DFT results

amorphous SiO2 surface bearing 4.1 OH groups per nm², reaction O-[C5H15N2Si]* + Hf(NMe2)4 → O-Hf(NMe2)3* + [C5H15N2Si]NMe2 (Hf(NMe2)4 = tetrakis(dimethylamido)hafnium) at a full inhibitor layer of tris(dimethylamino)(methyl)silane (bound by SiMe(NMe2)3 + H* → SiC5H15N2* + C2H7N; 1.4 per nm²), less one molecule per cell,, 1.45 nm² supercell, gas pressure 10 Pa | transition-state theory on HSE06-D3(BJ)//r2SCAN+rVV10 (remark: not checked against measurements; one patch of a glass that a learned potential made; the slab has a lower form; with estimated vibrations) | log10 of the forward rate constant from the adsorbed state (s⁻¹) at 250 °C: -9.1
amorphous Al2O3 with 7.2 OH per nm², reaction O-H* + Mo(PhEt)2 → O-Mo(PhEt)(PhEt·H)* (Mo(PhEt)2 = bis(ethylbenzene)molybdenum) at a full inhibitor layer of acetic acid (bound by AcOH + OH* → C2H3O2* + H2O; 5.4 per nm²), less one molecule per cell,, 1.11 nm² cell, gas at 10 Pa | transition-state theory on optB88-vdW//r2SCAN+rVV10 (remark: not checked against measurements; a surface atom is drawn up, over an unknown barrier; an unconfirmed saddle; one patch of a glass that a learned potential made; the reference layer relaxed to a lower form; the slab has a lower form; with estimated vibrations) | log10 of the forward rate constant from the adsorbed state (s⁻¹) at 250 °C: -11.6
a-Si3N4 surface bearing 4.3 NH2 groups and 4.3 NH groups per nm², reaction [C2H2N3]* + HfCp(NMe2)3 → NMe2* + [C2H2N3]Hf(C5H5)(NMe2)2 (HfCp(NMe2)3 = (cyclopentadienyl)tris(dimethylamido)hafnium) at a full inhibitor layer of 1,2,4-triazole (bound by triazole + NH2* → C2H2N3* + NH3; 3.4 per nm²), 1.16 nm² supercell, gas pressure 10 Pa | transition-state theory on rev-vdW-DF2//r2SCAN+rVV10 (remark: not checked against measurements; from a constrained structure, not a true saddle; its edge-sharing tetrahedra may be unusually reactive; one patch of a glass that a learned potential made; the slab has a lower form; with estimated vibrations) | log10 of the forward rate constant from the adsorbed state (s⁻¹) at 250 °C: 1.0
bare (0001) face of ruthenium, reaction HfCp(NMe2)3 → Hf(C5H5)(NMe2)2* + NMe2* (HfCp(NMe2)3 = (cyclopentadienyl)tris(dimethylamido)hafnium) at a full inhibitor layer of pivalic acid (bound by tBuCOOH → C5H9O2* + ½ H2; 3.8 per nm²), 1.57 nm² supercell, gas pressure 10 Pa | transition-state theory on optB88-vdW//r2SCAN+rVV10 (remark: not checked against measurements; from a constrained structure, not a true saddle; the inhibitors move aside, over an unknown barrier; with estimated vibrations) | log10 of the forward rate constant from the adsorbed state (s⁻¹) at 250 °C: -38.7
amorphous HfO2 surface bearing 6.7 OH groups per nm², reaction O-H* + HfCl4 → O-HfCl3* + HCl at a full inhibitor layer of pyrrole (bound by pyrrole + OH* → C4H4N* + H2O; 3.3 per nm²), 1.19 nm² supercell, gas pressure 10 Pa | transition-state theory on optB88-vdW//r2SCAN+rVV10 (remark: not checked against measurements; from a constrained structure, not a true saddle; one patch of a glass that a learned potential made; the true top may be higher; with estimated vibrations) | log10 of the forward rate constant from the adsorbed state (s⁻¹) at 250 °C: 2.3
clean TiN(100), reaction Ru(PhEt)(Et-chd) → Ru(PhEt)* + Et-chd* (Ru(PhEt)(Et-chd) = (1-ethyl-1,4-cyclohexadiene)(ethylbenzene)ruthenium) at a full inhibitor layer of pyridine (bound by pyridine → C5H4N* + ½ H2; 4.5 per nm²), 1.78 nm² supercell, gas pressure 10 Pa | transition-state theory on rev-vdW-DF2//r2SCAN+rVV10 (remark: not checked against measurements; a structure isn't fully relaxed; a surface atom is drawn up, over an unknown barrier; from a constrained structure, not a true saddle; its electronic state is in doubt; with estimated vibrations) | log10 of the forward rate constant from the adsorbed state (s⁻¹) at 250 °C: -54.6